Computed values

Compound	Case	Method	Remark	⁶⁹Ga isotropic hyperfine coupling [MHz]	⁶⁹Ga anisotropic hyperfine parameter b (A∥ = a + 2b) [MHz]
gallium(III) nitride (GaN)	defect pair of B incorporated on the Ga sublattice and a missing Ga atom, charge -2, spin 1/2, about C1 symmetry, nucleus: Ga with 4 N at 1.93 to 2.00 Å, 2.0 Å from the atom with the most spin	HSE06	the isotropic part lacks core polarization	-95.4	-2.99